First-principles data

| crystal | space group | case | method | index of refraction at 589 nm (excitons included) |
|---|---|---|---|---|
| ScSbO₄ | No. 65 | under uniaxial strain of +0.8% in the [010] direction | HSE06+BSE | 2.057 |